Formula  Symmetry  System  Functional  Remark  Heat of solution at saturation [eV]  Change of volume [Å³ per solute atom]
Hf2AlSi2  Immm  phosphorus dissolved at low concentration  r2SCAN meta-GGA  it replaces Si  1.35  -2.2